First-principles data

At the rev-vdW-DF2//r2SCAN+rVV10 level, the reaction Hf(NMe2)4 → C8H23HfN4* + H* (by C-H scission; Hf(NMe2)4 = tetrakis(dimethylamido)hafnium) at a full inhibitor layer of bis(dimethylamino)dimethylsilane (bound by SiMe2(NMe2)2 → SiC6H17N2* + ½ H2; 1.2 per nm²) on pristine Pt(111) (A = 1.67 nm² per cell) (remark: not checked against measurements; other bonds change too) shows a reaction energy from the separated reactants to the adsorbed products of -1.10 eV.

According to scalar-relativistic Hartree-Fock, an isolated pair of neutral H and Nb atoms (lowest electronic state found, relative to the separate atoms) (remark: not checked against measurements) has an interaction energy at a separation of 1.2 Å of 2.612 eV, an interaction energy at a separation of 1.3 Å of 0.888 eV and an interaction energy at a separation of 1.4 Å of -0.266 eV.

According to LAK on r2SCAN geometries, an O atom (bonded to 2 In and 2 Zn; to 2 In and 1 Zn without the defect; 2.48 Å from the defect) at an O vacancy holding one H (charge -1; as H on metal; the missing O was bonded to 1 In, 1 Ga and 1 Zn; nearest metals In at 1.5 Å, Ga at 1.7 Å, Zn at 1.9 Å, Zn at 3.4 Å and Zn at 3.4 Å) in amorphous InGaZnO4 of low density (5.24 g/cm³) (remark: such values missed their lab check; a learned potential made the glass; metals trap two of the electrons, and in HSE06 such forms are almost never as stable as charge +1) has a C_Q(¹⁷O) of 3.07 MHz.

At the PBEsol on r2SCAN geometries level, hafnium in place of an titanium atom in amorphous Ti42C17N41 (avg. over sites) (remark: not checked against measurements; a learned potential made the glass) shows an E_sub with μ_Hf and μ_Ti set to the bulk elements of 0.19 eV.

According to r²SCAN, a Si vacancy (V_Si) in LaSi2 (I41/amd, No. 141) (remark: this method missed its lab check on diffusion in compounds) has an effective defect formation energy in the stoichiometric compound at 300 °C of 0.75 eV.

According to transition-state theory on optB88-vdW//r2SCAN+rVV10, HfI4 adsorbed on a full inhibitor layer of acetic acid (bound by AcOH → C2H3O2* + ½ H2; 7.6 per nm²) on pristine Ru(0001) (1.57 nm² supercell, gas pressure 10 Pa) (remark: not checked against measurements; with estimated vibrations) has a log10 of the equilibrium fractional coverage by the intact molecule at 250 °C, ignoring reactions of -8.9.

At the RPBE on rescaled r2SCAN geometries level, a freestanding NW (wire axis ∥ [100], D = 0.49 nm) of NbP (I41md, No. 109) (wire stoichiometry Nb2P2, 4 atoms in the 1D unit cell, temperature 300 K, axial current flow) (remark: not checked against measurements; gapped, so only thermal carriers conduct and the value is very unsure) shows a ballistic conductance of 0.0489 G₀, a ballistic electrical conductance divided by cross-section area of 0.0195 ×10¹⁵ S/m², a ratio of ballistic conductance per cross-sectional area to that of the bulk of 0.315 and an electrical conductivity normalized to the bulk value for the same constant relaxation time of 0.0887.

At the LDA level, a 3-layer stack of GaSe in AbbA CaaC AbbA stacking (site letters run upward through the stack, cations lowercase and anions uppercase) (remark: not checked against measurements; the LDA lacks long-range dispersion) shows an Eb per interface of 8.89 meV Å⁻².

At the r2SCAN on HSE06 geometries level, an interstitial H atom next to N substituting for O (H_i–N_O) in monoclinic ZrO2 (P21/c, No. 14) (charge -1, spin 1/2, on the O site with 3 Zr at a mean 2.09 Å, about C1 symmetry, nucleus: Zr with 7 O at 2.09 to 2.27 Å, 3.3 Å from the atom with the most spin) (remark: this charge is never the stable one) shows a Voronoi spin population of the atom of 0.155 electrons.

According to HSE06 ΔSCF on r2SCAN+rVV10 geometries, a Sn atom (in C4H14N3Sn; bonded to 3 N, and to O of the surface) of the adsorbed product of the step O-Sn(NMe2)3* + NH3 → O-Sn(NH2)(NMe2)2* + HNMe2 (earlier: Sn(NMe2)4 binds at O-H and loses NMe2 as HNMe2) on hydroxylated α-cristobalite SiO2(101) (single silanols, 4.9 OH/nm²) (0.61 nm⁻² coverage) (remark: not checked against measurements; the product may have lower forms) has a core-level Sn 3d5/2 binding-energy shift (relative to Sn bonded to 4 N in gaseous Sn(NMe2)4) of 1.25 eV.

At the HSE06 on r2SCAN geometries level, a Ga atom (bonded to 5 O at 1.90 to 2.01 Å) in amorphous 4:2:3 indium-gallium-zinc oxide (no defects, quench #1) (remark: such values missed their lab check; a learned potential made the glass) shows a ⁷¹Ga quadrupole coupling constant (C_Q) of 22.2 MHz.

According to transition-state theory on optB88-vdW//r2SCAN+rVV10, the reaction MoOCl4 → MoOCl3* + Cl* at a full inhibitor layer of butylphosphonic acid (bound by BuPO3H2 → PC4H10O3* + ½ H2; 5.4 per nm²), less one molecule per cell, on pristine W(110) (1.48 nm² supercell, gas pressure 10 Pa) (remark: not checked against measurements; each molecule is taken to wait as the bound ion; the adsorbed precursor is ionized, so this holds only at about one per cell; the inhibitors move aside, over an unknown barrier; the reference layer relaxed to a lower form; with estimated vibrations) has an Ea(from adsorbed state, 400 °C) in the Arrhenius rate law of 1.28 eV, a log10 of the forward rate constant from the adsorbed state (s⁻¹) at 400 °C of 2.3 and a log10 of the gross forward rate per site in s⁻¹ at 400 °C, not corrected for the reverse reaction of 2.3.